Computed values

C [Fd-3m], interstitial H at the 30° Shockley partial, Burgers vector 1/6⟨112⟩, line along ⟨110⟩, glide plane (111), core structure: glide set, with its core atoms paired along the line, one defect per 10.1 Å of line by DFT-r2SCAN (remark: not checked against measurements) -> (+1/0) transition level above the bulk valence band maximum for the defect at the dislocation core 0.41 eV, (0/-1) transition level above the bulk valence band maximum for the defect at the dislocation core 2.66 eV, (+1/0) transition level above the bulk valence band maximum for the defect in bulk material 1.00 eV, (0/-1) transition level above the bulk valence band maximum for the defect in bulk material 3.39 eV
ZnO [P63mc], N on O's site at the perfect basal screw dislocation, Burgers vector 1/3⟨11-20⟩, line along ⟨11-20⟩, core structure: shuffle set, in the middle of a six-membered ring, one defect per 12.9 Å of line by DFT-r2SCAN (remark: not checked against measurements) -> (0/-1) transition level above the bulk valence band maximum for the defect at the dislocation core 0.96 eV, (0/-1) transition level above the bulk valence band maximum for the defect in bulk material 0.64 eV
CdTe (cadmium telluride) [F-43m], Na on Cd's site at the Cd core of the Frank partial of interstitial type, partial with b = 1/3⟨111⟩ bounding a (111) stacking fault, ξ ∥ ⟨110⟩, lowest-energy core of those found, 1 defect per 18.5 Å of line length by HSE06 on r2SCAN geometries (remark: not checked against measurements; includes the potential of a charged line, which depends on the cell) -> (+1/-1) transition level above the bulk valence band maximum for the defect at the dislocation core 1.22 eV
Si [Fd-3m], Re on Si's site at the Frank partial of interstitial type, Burgers vector 1/3⟨111⟩, line along ⟨110⟩, fault plane (111), core structure: 5/7 ring, with every atom fourfold, one defect per 15.4 Å of line by DFT-r2SCAN (remark: not checked against measurements) -> (0/-1) transition level above the bulk valence band maximum for the defect at the dislocation core 0.33 eV, (0/-1) transition level above the bulk valence band maximum for the defect in bulk material 0.21 eV
SiC (silicon carbide) [F-43m], substitutional N on the Si site at the C core of the Lomer edge dislocation, Burgers vector 1/2⟨110⟩, line along ⟨110⟩, glide plane (001), core structure: 5/7 ring, one defect per 12.3 Å of line by DFT-r2SCAN (remark: not checked against measurements; the crystal between the cell's cores is strongly sheared) -> (+1/0) transition level above the bulk valence band maximum for the defect at the dislocation core 1.35 eV, (+1/0) transition level above the bulk valence band maximum for the defect in bulk material 1.35 eV
AlN (aluminum nitride) [P6<sub>3</sub>mc], sulfur on the nitrogen site at the undissociated basal-plane screw dislocation, Burgers vector 1/3⟨11-20⟩, line along ⟨11-20⟩, core structure: shuffle set, in the middle of a six-membered ring, one defect per 12.4 Å of line by DFT-r2SCAN (remark: not checked against measurements) -> (+1/-1) transition level above the bulk valence band maximum for the defect at the dislocation core 4.01 eV
GaN (gallium(III) nitride) [P6<sub>3</sub>mc], scandium on the gallium sublattice at a threading edge dislocation with b = 1/3⟨11-20⟩, Burgers vector 1/3⟨11-20⟩, line along [0001], glide plane (1-100), core structure: 5/7 ring, one defect per 10.4 Å of line by DFT-r2SCAN (remark: not checked against measurements) -> (0/-1) transition level above the bulk valence band maximum for the defect at the dislocation core 1.82 eV
AlAs (aluminum arsenide) [F-43m], substitutional Mn on the Al site at the Al-core 90° Shockley partial, Burgers vector 1/6⟨112⟩, line along ⟨110⟩, glide plane (111), core structure: glide set, with the double-period reconstruction, one defect per 16.1 Å of line by HSE06 on r2SCAN geometries (remark: not checked against measurements; includes the potential of a charged line, which depends on the cell) -> (+1/-1) transition level above the bulk valence band maximum for the defect at the dislocation core 1.40 eV
InP [F-43m], Ge on P's site at the In core of the 30° Shockley partial, Burgers vector 1/6⟨112⟩, line along ⟨110⟩, glide plane (111), core structure: glide set, with its core atoms paired along the line, one defect per 16.7 Å of line by DFT-r2SCAN (remark: not checked against measurements) -> (0/-1) transition level above the bulk valence band maximum for the defect in bulk material 0.12 eV
GaAs (gallium(III) arsenide) [F-43m], Ga vacancy at the Ga core of the vacancy-type Frank partial dislocation, partial with b = 1/3⟨111⟩ bounding a (111) stacking fault, ξ ∥ ⟨110⟩, lowest-energy core of those found, 1 defect per 16.0 Å of line length by DFT-r2SCAN (remark: not checked against measurements; includes the potential of a charged line, which depends on the cell) -> (+1/-1) transition level above the bulk valence band maximum for the defect at the dislocation core 0.18 eV